DFT results

We ran optB86b-vdW on cubic Laves phase PuRu$_2$ (remark: doubtful: it includes the strain energy of another functional's geometry) and found that its formation enthalpy is -0.2 eV per atom.

We ran EAM (force field) on Ti3Al (P63/mmc) (+3.6% shear strain between [1-100] and [0001]) and found that its E$_{strained}$ − E$_{unstrained}$ is 1.792 meV atom⁻¹ and its shear component of the stress tensor is 0.862 GPa.

When triclinic MoS$_8$SrW$_5$ (#1) is calculated with r2SCAN meta-GGA, the longest Sr–neighbour distance in the first coordination sphere is 3.195 angstrom.

When KBaP (F-43m) (+2.4% biaxial strain in the (110) plane, other dimensions held) is calculated with r2SCAN meta-GGA, the electron band mass is 0.27 mₑ.